Computed values

Task: estimate the DFT-LDA result for polar orthorhombic (Pca21) Hf0.5Zr0.5O2 with Gd on 12.5% of the cation sites and Nb on 12.5% of the cation sites (stress-free, one quasi-random Hf12Zr12Gd4Nb4O64 cell, single domain, axis 1 the long one and 3 along the polarization as counted from fluorite) (remark: not checked against measurements).
Answer: stiffness matrix element C11 371 GPa, stiffness matrix element C22 380 GPa, stiffness matrix element C33 349 GPa, stiffness matrix element C23 128 GPa, stiffness matrix element C13 118 GPa and stiffness matrix element C12 155 GPa

Task: estimate the r²SCAN result for sulfur-doped SnO₂ (space group P42/mnm) with 3.12% of the oxygen substituted (1.7×10²¹ dopant atoms/cm³) (periodic array of neutral dopants, at the undoped r2SCAN lattice, site symmetry m, no spin-orbit coupling) (remark: not checked against measurements).
Answer: calculated band gap Eg of the undoped host 1.787 eV

Q: What does r2SCAN+rVV10 give for the etch step (*N)2(*NH)SnF + HF(g) → (*N)2SnF2···*NH2 (HF adding across the Sn-N back bond (to *NH); Sn in place of the reacting Si atom) on β-Si3N4(0001) with 6.0 NH2 and 6.0 NH per nm² (1.50 nm² cell)?
A: The calculated HOMO–LUMO gap of the thin slab before the step, including surface states is 3.62 eV and the calculated bandgap of the thin slab with surface states in the adsorbed-product configuration is 3.70 eV.

Task: estimate the transition-state theory on optB88-vdW//r2SCAN+rVV10 (no better than guessing on published processes) result for the initial uptake of tricarbonyl(trimethylenemethane)ruthenium after the inhibitor trichloro(propyl)silane (100 Pa; a full layer wherever it stays) on pristine TiN(100) against an amorphous SiO₂ surface carrying 4.1 OH groups per nm² (precursor gas at 10 Pa) (remark: r2SCAN+rVV10 missed its lab check on sticking probabilities; first steps on ideal surfaces, not a film's selectivity; one patch of a glass that a learned potential made; the reference surface relaxed to a lower form; the slab has a lower form; this approach missed its lab check on selectivity; uptake on TiN(100) is rough).
Answer: lg of the uptake rate on TiN(100) relative to that on SiO₂, at 150 °C -5.9

Q: What does GGA-PBEsol give for Nb at the position of one Al atom in amorphous Al₂O₃ between Mo(110) electrodes (z = 2.4 Å from the electrode's outer plane, interface 1, 4 O coordination, 8.9×10¹³ cm⁻²) (remark: one site in one model; includes another atom's leaving its site)?
A: The change in the electrode's Bader electron count caused by the defect is 0.36 and the net atomic charge of Nb from Bader analysis is 1.93 e.

Q: What does LC-ωPBE-D3(BJ)/SMD//B3LYP-D4 give for the aqueous-phase reaction of HF with SiH₃–OSiH₃ (hydrogen silsesquioxane cluster model) that breaks the Si–O bond (3 added explicit waters, c(etchant) = 1 mol/L, along the associative path) (remark: this method missed its lab check; the change with temperature is unreliable)?
A: The log10(k_Eyring/s⁻¹) per bond at 80 °C with 1 mol/L etchant is 3.8.

Q: What does r2SCAN+rVV10 on rescaled rev-vdW-DF2 geometries give for subsurface interstitial O under the Al-terminated Al3Ta(110) surface (1.4 O atoms/nm², most stable site 2.15 to 4.3 Å deep) (remark: the same calculation in rev-vdW-DF2 missed its lab check on pure metals)?
A: The E_abs (O reference: H₂O(g) − H₂(g), exothermic if < 0) is 0.67 eV and the energy referenced to oxygen adsorbed on the surface is 2.33 eV.

Task: estimate the r2SCAN+rVV10 result for titanium-doped Hf₀.₅Zr₀.₅O₂, antipolar orthorhombic phase (Pbca), dopant concentration 6.25% of cation sites (polar-phase (111) in-plane lattice, ε∥ = -1%, this phase in its lowest-energy epitaxial orientation, single quasirandom Hf₁₅Zr₁₅Ti₂O₆₄ supercell) (remark: not checked against measurements).
Answer: ΔE relative to the polar Pca2_1 film -18.5 meV per formula unit

Task: estimate the rev-vdW-DF2//r2SCAN+rVV10 result for bis(ethylcyclopentadienyl)ruthenium adsorbed on a full inhibitor layer of butanethiol (bound by BuSH + OH* → C4H9S* + H2O; 5.2 per nm²) on a-InGaZnO₄ (6.9 OH/nm²) (cell footprint 1.16 nm²) (remark: not checked against measurements; one patch of a glass that a learned potential made; the slab has a lower form).
Answer: molecular adsorption energy (negative if bound) -0.63 eV

Task: estimate the RPBE ΔSCF on r2SCAN+rVV10 geometries result for an O atom (bonded to C, and to Si and Ti of the surface) of intact adsorbed HCOOH on bare C54-TiSi2(001) (coverage 0.64 per nm²) (remark: not checked against measurements; the thin slab distorts; the surface is metastable, as it has a lower form).
Answer: O 1s core-level shift (CLS) from O bound to C in gas-phase HCOOH after conversion to the vacuum scale by adding the adsorbate-free surface's work function -3.06 eV

Q: What does r²SCAN give for C on O's site in HfZrO4 in Pc (polar orthorhombic phase, Hf and Zr in alternate (001) planes, charge -2, at a 4-fold site of O, C1 symmetry, atom: the defect's C, with 2 Hf and 2 Zr as neighbours)?
A: The on-site force constant along the stiffest axis (all other atoms fixed) is 27.7 eV/Å², the on-site force constant along the intermediate principal axis (all other atoms fixed) is 21.3 eV/Å² and the minimum principal value of the onsite force-constant tensor Φii (all other atoms clamped) is 18.7 eV/Å².

Q: What does transition-state theory on r2SCAN+rVV10 give for one Cl2 molecule in fluorinated silica glass (SiOF) at 7 at.% F (simulated as Si₃₆F₈O₆₈) (at the bottleneck of one simulation cell, within a ring of 9 Si and 9 O, centered 2.36 Å from the nearest atom of the unperturbed glass, shortest contact Cl···O 2.72 Å) (remark: not checked against measurements; the glass is a bond-switching model; uncertain by an order of magnitude or more; a real film may be far more permeable)?
A: The base-10 logarithm of the gas permeability of that cell in mol/(m·s·Pa) at 200 °C in the dilute limit is -26.4, the base-10 logarithm of the gas permeability of that cell in mol/(m·s·Pa) at 400 °C in the dilute limit is -23.3 and the base-10 logarithm of the gas permeability of that cell in mol/(m·s·Pa) at 900 °C in the dilute limit is -20.0.